DFT results

Calculations on a Pd dopant on a Mg site (Pd(Mg)) in antifluorite dimagnesium carbide (3.85% Pd) with DSH yield a computed widest gap near the Fermi level of 0.840 eV, a computed gap between filled and empty levels of 0.460 eV, a net spin moment of the cell of 2 μB and a largest spin moment on one atom of 0.488 μB.
With PBE0, we obtain for K substituting for Rb in Cs3RbBr4 (I4/mmm) (1 in 5) a computed widest gap near the Fermi level of 6.107 eV and a computed gap between filled and empty levels of 6.107 eV.